Simulation summary

monoclinic ZrO2, Co replacing Zr, charge 0, spin 5/2, about C1 symmetry, nucleus: Zr with 7 O at 2.05 to 2.26 Å, 3.8 Å from the atom with the most spin by PBEsol on HSE06 geometries (remark: hardly checked against measurements for such a metal; the isotropic part is numerically unsure by about 3 MHz; the isotropic part lacks core polarization) → isotropic component of the ⁹¹Zr hyperfine tensor -4.88 MHz